RPBE//rev-vdW-DF2 gives AlBrCl_ads → AlBr_ads + Cl_ads on aluminum-terminated Al3Ti(110) (remark: this method puts whole depositions too far uphill) a reaction energy for separately adsorbed reactants and products of 0.28 eV.
HSE06 (partly with r2SCAN force constants) + T-matrix and Boltzmann transport predicts that Mo on Ga's site in α-Ga2O3 (R-3c) (charge +3, no free-carrier scattering, 1e20 defects/cm³, averaged over directions) (remark: the same calculation in r2SCAN missed its lab check on dopants that give free carriers; the defect's scattering is probably a little low; the change in the bonds probably reaches beyond the atoms calculated) has a LTC at room temperature with the defect modelled solely by changes in interatomic force constants of 12.4 W m-1 K-1.
r2SCAN-D4//PBE0-D3(BJ) gives the gas-phase reaction Pt(vtms)(CO)3 → Pt(CO)3 + SiMe3(vinyl) (vtms: vinyltrimethylsilane) (remark: not checked against measurements) a BDE_298 of 44.3 kJ/mol.
scalar-relativistic r2SCAN predicts that the N + Ag system (two neutral atoms in free space) (lowest state found, positive when the dipole vector (− to +) points toward Ag) has a μ(R = 1 Å) of -1.69 D, a μ(R = 1.1 Å) of -0.95 D, a μ(R = 1.2 Å) of -0.13 D, a μ(R = 1.3 Å) of 0.69 D, a μ(R = 1.4 Å) of 1.44 D and a μ(R = 1.5 Å) of 2.08 D.
scalar-relativistic r2SCAN predicts that the He + Ne system (two neutral atoms in free space) (lowest-energy electronic state found) has an energy of the HOMO with the atoms 2 Å apart of -13.71 eV, an energy of the HOMO with the atoms 2.2 Å apart of -13.85 eV and an energy of the HOMO with the atoms 2.4 Å apart of -13.92 eV.
r²SCAN predicts that an In atom (bonded to 6 O at 2.10 to 2.50 Å) in amorphous In-Ga oxide (In:Ga = 3:1) (defect-free, quenched sample 3) (remark: such values missed their lab check, which had only other elements; a learned potential made the glass) has a QCC C_Q for In-115 of -184 MHz and an electric field gradient asymmetry parameter of 0.84.
r2SCAN+rVV10 predicts that a shorted SrRuO3(001)/PbTiO3(001)/SrRuO3(001) MFM stack (tetragonal P4mm ferroelectric, RuO2 electrode termination) (17 cation planes thick, ending in PbO, cubic perovskite SrRuO3 strained to fit the film, abrupt single-domain model, with Sr in place of all the outermost cations at its top interface, polarized away from the top interface, planes counted from the interface that the polarization points away from) (remark: not checked against measurements) has a layer-resolved density of states at EF for cation layer 1 of 0.021 per eV per cation, a layer-resolved density of states at EF for cation layer 2 of 0.0093 per eV per cation, a layer-resolved density of states at EF for cation layer 3 of 0.0018 per eV per cation, a layer-resolved density of states at EF for cation layer 4 of 0.00023 per eV per cation, a layer-resolved density of states at EF for cation layer 5 of 6.8e-05 per eV per cation and a layer-resolved density of states at EF for cation layer 6 of 1e-05 per eV per cation.
r2SCAN on r2SCAN+rVV10 geometries predicts that an F atom (bonded to B; one of 2 alike) of intact adsorbed BF3 on Mo(110), with half a layer of O in threefold hollows (2×1) (coverage 0.89 per nm²) has a Bader atomic charge q(F) in the electronic ground state of -0.83 e, a final-state Bader charge of F, including the core-hole charge of -0.01 e and an increase in the adsorbate's Bader electron population with the core hole (an overestimate of the charge transfer) of 0.19.
ωB97M-V//ωB97X-D3(BJ) predicts that the gas-phase ion-pair dissociation e⁻ + WO2Br2 → WO2Br⁺ + Br⁻ + e⁻ (remark: not checked against measurements) has an Eth (thermochemical, 0 K) of 10.04 eV.
DFT-LDA predicts that rocksalt Al0.67Sc0.33N co-doped with 2.08% Ca on the cation sublattice and 2.08% O on the anion sublattice (no applied stress, one SQS realization with cell contents Al31Sc16CaN47O) (remark: not checked against measurements) has a lattice constant a of 4.194 Å.
ωB97M-V/C-PCM//B3LYP-D4 gives the aqueous cleavage of the Ti-N bond of Ti(OH)3-NHTi(OH)3 (a cluster model of the oxidised surface of a nitride of Ti) by NH2OH (by its O) (microsolvated by 3 extra waters, 1 mol/L etchant, metal binds the entering ligand first) (remark: this method missed its lab check; in ωB97M-V/SMD it lies below a neighboring minimum, so is no barrier from that side; includes the metal's uptake of water; the metal may hold too few waters; forms with a further bridge, which can be much lower, were left out) an activation free energy from the separated reactants to the first transition state (Ti–O bond formation) at 25 °C of -0.7 kJ/mol and a G(TS2) − G(separated reactants) for H transfer at 25 °C of -4.5 kJ/mol.
r2SCAN+rVV10 on rescaled r2SCAN geometries gives O trapped at a vacancy of Ru in RuAl (Pm-3m) (O next to 2 Al and 3 Ru, including the vacancy's formation, O taken from H2O with release of H2, removed Ru referred to the pure element) (remark: not checked against measurements) a dissolution energy neglecting zero-point vibrations of 2.33 eV and a dissolution energy with r2SCAN zero-point correction of 2.12 eV.